Q: What does DFT-PBEsol give for Na2Cu2SnTe4 (C2/m, monoclinic)?
A: The K0 is 32 GPa.

Task: estimate the DFT-PBEsol result for MgRuPdIn (F-43m, cubic) (-2.4% (111) biaxial strain, out-of-plane dimension fixed) (remark: without LO-TO splitting).
Answer: maximum zone-center phonon frequency (no LO-TO splitting) 310 cm⁻¹

Task: estimate the DFT-r2SCAN result for YTaSb (P4/nmm, tetragonal).
Answer: formation enthalpy -0.67 eV/atom

Task: estimate the rVV10 result for GeSe (germanium selenide) (P21/m, monoclinic) (at the lattice parameters of GeS).
Answer: largest normal-mode wavenumber at the simulation cell's Brillouin-zone center 203.3 cm⁻¹